Computed values

amorphous InGaZnO4, In atom (bonded to 5 O; 3.88 Å from the defect) at an O vacancy holding two H (charge 0; as two H on metals; the missing O was bonded to 1 In, 1 Ga and 1 Zn; nearest metals Ga at 1.8 Å, Zn at 2.2 Å, In at 2.3 Å, Zn at 2.8 Å and Ga at 3.6 Å) by HSE06 on r²SCAN geometries (remark: such values missed their lab check, which had only other elements; a learned potential made the glass; includes a lasting rearrangement of the glass) => ¹¹⁵In nuclear quadrupole coupling constant (C_Q) -174 MHz